We ran DFT-PBEsol on Sc₂TlInSe₄ (P2/m) and found that its energy of mixing from ScInSe2 and ScTlSe2 in the R-3m structure is 1.094 meV/atom.